At the r2SCAN meta-GGA level, the (11-20) surface of SrNiCu2 (space group R3m) (6.2 Å film) shows a work function φ of 3.49 eV. At the BEEF-vdW level, the Ti₂CAs (112̄0) surface (space group R3̄m, #166) (d_slab = 4.8 Å) shows a work function φ of 4.61 eV. At the DFT (PBEsol) level, the (110) surface of LaYCu2 (space group Fm-3m) (12.4 Å film) shows a work function φ of 2.97 eV. At the HSEsol level, a film, in (110) orientation, of BiIrTh (approximately 7 Å thick, with La on the outermost Th sites) (remark: doubtful: this k-mesh is coarse for a metal) shows a work function φ of 3.38 eV. At the r2SCAN meta-GGA level, the MnW₂Ti (100) surface (space group P4/nmm, #129) (d_slab = 4.3 Å) (remark: doubtful) shows a work function φ of 4.53 eV. At the HISS level, the NiRu (112̄0) surface (space group P3m1, #156) (d_slab = 5.3 Å) (remark: doubtful) shows a work function φ of 4.15 eV. At the DFT (PBEsol) level, the Pt₄Rh₄Mo (100) surface (space group I4/mmm, #139) (d_slab = 16.3 Å) shows a work function φ of 5.22 eV. At the HSE06 hybrid DFT level, the In₆AsSb₅ (010) surface (space group Amm2, #38) (d_slab = 8.9 Å) shows a work function φ of 4.42 eV.